[SevenNet-l3i5 (machine-learned potential)] zinc-blende AlN: heat of formation = -1.4 eV atom⁻¹ [experiment: AlN (P63mc): formation enthalpy -318 kJ/mol (298.15 K)]
[DFT-PBEsol] HfTiSi4 (F222), (110) surface, 6.3 Å film: workfunction = 4.1 eV